First-principles data

the reaction Al(N(CH<sub>3</sub>)<sub>2</sub>)2* → Al(N(CH<sub>3</sub>)<sub>2</sub>)* + N(CH<sub>3</sub>)<sub>2</sub>* on Al-terminated NiAl(100) was studied in rev-vdW-DF2 (remark: this method missed its lab check), where its transition-state energy relative to the adsorbed reactant equals 0.84 eV.
the reaction CH2NCH* → CH2NC* + H* on Al/Cu-terminated η2-CuAl(001) (axes b < c < a) was studied in optB88-vdW//rev-vdW-DF2 (remark: the same calculation in rev-vdW-DF2 missed its lab check), where its transition-state energy relative to the adsorbed reactant equals 1.51 eV.
Within optB88-vdW//rev-vdW-DF2, the reaction cyclo[C(CH)CCCHCH(O)]* → cyclo[C(CH)CCCCH(O)]* + H* on Ir(100) (remark: the same calculation in rev-vdW-DF2 missed its lab check) is found to have a transition-state energy relative to the adsorbed reactant of 1.06 eV.
Within rev-vdW-DF2, the surface reaction AlCl₃* → AlCl₂* + Cl* over θ-CuAl₂(101) (Al/Cu termination) (remark: this method missed its lab check) is found to have a transition-state energy relative to the adsorbed reactant of 0.07 eV and a transition-state energy relative to the gas-phase reactant of -1.49 eV.
Within RPBE//rev-vdW-DF2, bond scission SiH<sub>3</sub>N(CH<sub>3</sub>)<sub>2</sub>* → SiH<sub>2</sub>N(CH<sub>3</sub>)<sub>2</sub>* + H* on Ni/Si-terminated NiSi(111) bearing 1.9 coadsorbed dimethylaminopropoxide (dmap) per nm² (1.54 nm² cell, dmap: 1-dimethylamino-2-propoxide) (remark: an adsorbed state may be short-lived; the layer has a lower arrangement that the search missed) is found to have a transition-state energy relative to the adsorbed reactant of 0.33 eV.
Within RPBE//rev-vdW-DF2, MoO<sub>2</sub>Cl<sub>2</sub>* → MoOCl<sub>2</sub>* + O* on the Si-terminated Mo<sub>3</sub>Si(110) surface with 3.7 N(CH<sub>3</sub>)<sub>2</sub>/nm² preadsorbed (1.35 nm² cell) (remark: the layer rearranges into a higher form than its reference, and a lower one may exist; the search may have missed a lower arrangement of the layer; the reactant is unbound in this method, so this means little) is found to have a transition-state energy relative to the adsorbed reactant of 0.50 eV.
the surface reaction SiHCl<sub>2</sub>(a) → SiCl<sub>2</sub>(a) + H(a) on the Si termination of HfSi(210) (unit cell axes b < c < a) was studied in RPBE//rev-vdW-DF2, where its transition-state energy relative to the adsorbed reactant equals 0.50 eV.
Within rev-vdW-DF2, CH<sub>3</sub>CH<sub>2</sub>CHC* → CH<sub>3</sub>CHCHC* + H* on Al/Ru-terminated RuAl(110) (remark: this method missed its lab check) is found to have a transition-state energy relative to the adsorbed reactant of 0.62 eV.
Cl loss from SiCl<sub>4</sub>* to give SiCl<sub>3</sub>* and Cl* on the Si-terminated (111) facet of NiSi<sub>2</sub> already carrying 15.6 Ni adatoms per nm² (1.15 nm² cell) was studied in optB88-vdW//rev-vdW-DF2 (remark: the same calculation in rev-vdW-DF2 missed its lab check on clean surfaces' barriers; DFT didn't follow the whole path), where its transition-state energy relative to the adsorbed reactant equals 0.28 eV, its reverse barrier height, E<sub>b</sub>,rev, from products at infinite separation on the surface equals 1.30 eV and its transition-state energy relative to the gas-phase reactant equals -0.61 eV.
Within optB88-vdW//rev-vdW-DF2, the reaction CH3I* → CH3* + I* on Si-terminated ZrSi2(021) (axes c < a < b) (remark: the same calculation in rev-vdW-DF2 missed its lab check) is found to have a transition-state energy relative to the adsorbed reactant of 0.70 eV and a transition-state energy relative to the gas-phase reactant of -0.06 eV.
Within RPBE//rev-vdW-DF2, the bond-breaking step HCHO* → HCO* + hydrogen adatom on molybdenum (110) with a preadsorbed N(CH<sub>3</sub>)<sub>2</sub> density of 4.5 nm⁻² (1.12 nm² cell) (remark: the layer rearranges into a higher form than its reference, and a lower one may exist) is found to have a transition-state energy relative to the adsorbed reactant of 0.58 eV, a reverse barrier height, E<sub>b</sub>,rev, from products at infinite separation on the surface of 0.99 eV and a difference in gas-referenced transition-state energy between the covered and clean surfaces (covered − clean) of 0.98 eV.
Within r2SCAN+rVV10//rev-vdW-DF2, the reaction SiH3SiHSiH3* → SiH3SiH* + SiH3* on Si-terminated TiSi(210) (axes b < c < a) (remark: the same calculation in rev-vdW-DF2 missed its lab check; an adsorbate has partly split) is found to have a transition-state energy relative to the adsorbed reactant of 0.52 eV.
the reaction Ru(EtCp)2* → Ru(cyclo[C(CHCH3)CHCHCHCH])(EtCp)* + H* on Ru(0001) precovered with 7.5 CO per nm² (1.59 nm² cell) was studied in RPBE//rev-vdW-DF2 (remark: the reactant is unbound in this method, so this means little), where its transition-state energy relative to the adsorbed reactant equals 0.88 eV.
the reaction SiH4* → SiH3* + H* on Si-terminated tetragonal MoSi2(112) precovered with 9.7 F per nm² (1.24 nm² cell) was studied in RPBE//rev-vdW-DF2 (remark: the surface itself rearranges; the barrier may be too high, as the path starts above the reactants' lowest state; the layer rearranges into a higher form than its reference, and a lower one may exist; may include a further rebuilding of the surface; the reactant is unbound in this method, so this means little), where its transition-state energy relative to the adsorbed reactant equals 1.35 eV.
Within optB88-vdW//rev-vdW-DF2, the reaction ZrCp2Cl* → ZrCp2* + Cl* on Al-terminated D023-ZrAl3(110) (remark: the same calculation in rev-vdW-DF2 missed its lab check; the barrier may be far too high, as the path may not begin at the reactant's lowest pose) is found to have a transition-state energy relative to the adsorbed reactant of 0.89 eV.
Within RPBE//rev-vdW-DF2, the surface reaction cyclo[CH(CH<sub>3</sub>)CH<sub>2</sub>N(CH<sub>3</sub>)<sub>2</sub>SiHO](ads) → SiHN(CH<sub>2</sub>CH(CH<sub>3</sub>)(O))(CH<sub>3</sub>)<sub>2</sub>(ads) on Ni(111) is found to have a transition-state energy relative to the adsorbed reactant of 1.61 eV.
the reaction HfH(NH2)Cl2* → HfHCl2* + NH2* on Hf/N-terminated HfN(100) was studied in optB88-vdW//rev-vdW-DF2 (remark: the same calculation in rev-vdW-DF2 missed its lab check), where its transition-state energy relative to the adsorbed reactant equals 1.53 eV.
the reaction SiCl4* → SiCl3* + Cl* on Si-terminated PtSi(011) (axes b < a < c) precovered with 5.7 Cl per nm² (1.58 nm² cell) was studied in RPBE//rev-vdW-DF2 (remark: the surface itself rearranges; the barrier may be too high, as the path starts above the reactants' lowest state; the saddle has no imaginary mode on a rigid slab; the layer rearranges into a higher form than its reference, and a lower one may exist; the reactant is unbound in this method, so this means little), where its transition-state energy relative to the adsorbed reactant equals 3.46 eV.
Within r2SCAN+rVV10//rev-vdW-DF2, *SiHBr<sub>2</sub> → *SiHBr + *Br over W(110) (remark: the same calculation in rev-vdW-DF2 missed its lab check) is found to have a transition-state energy relative to the adsorbed reactant of 0.00 eV.
the reaction Ti(CH3CH(CH3)O)2* → Ti(CH3CH(CH2)O)(CH3CH(CH3)O)* + H* on Si/Ti-terminated Ti5Si3(0001) was studied in rev-vdW-DF2 (remark: this method missed its lab check; the program warned about an electronic state), where its transition-state energy relative to the adsorbed reactant equals 0.53 eV.
the reaction SiH4* → SiH3* + H* on Si-terminated CoSi2(111) precovered with 1.3 iPr-amd per nm² (1.49 nm² cell, iPr-amd: N,N'-diisopropylacetamidinate) was studied in rev-vdW-DF2 (remark: this method missed its lab check on clean surfaces' barriers), where its transition-state energy relative to the adsorbed reactant equals 0.63 eV, its reverse barrier height, E<sub>b</sub>,rev, from products at infinite separation on the surface equals 1.45 eV and its transition-state energy relative to the gas-phase reactant equals 0.38 eV.
the surface dissociation step N<sub>2</sub>(ad) → 2 N(ad) on rhodium(100) was studied in r2SCAN+rVV10//rev-vdW-DF2 (remark: the same calculation in rev-vdW-DF2 missed its lab check), where its transition-state energy relative to the adsorbed reactant equals 1.46 eV and its transition-state energy relative to the gas-phase reactant equals 0.52 eV.
the reaction SiHI2* → SiI2* + H* on Si-terminated Mo5Si3(110) was studied in r2SCAN+rVV10//rev-vdW-DF2 (remark: the same calculation in rev-vdW-DF2 missed its lab check), where its transition-state energy relative to the adsorbed reactant equals 0.69 eV.
Within r2SCAN+rVV10//rev-vdW-DF2, Al(C<sub>2</sub>H<sub>5</sub>)<sub>3</sub>* → Al(C<sub>2</sub>H<sub>5</sub>)<sub>2</sub>* + C<sub>2</sub>H<sub>5</sub>* over RhAl(110) terminated by Al and Rh, PF<sub>3</sub> precoverage 3.0 nm⁻² (1.01 nm² cell) (remark: the same calculation in rev-vdW-DF2 missed its lab check on clean surfaces' barriers; a bond is so stretched that an adsorbate may be little more than its pieces; the layer rearranges into a higher form than its reference, and a lower one may exist; an adsorbed state may be short-lived; it may split as it lands) is found to have a transition-state energy relative to the adsorbed reactant of 0.20 eV.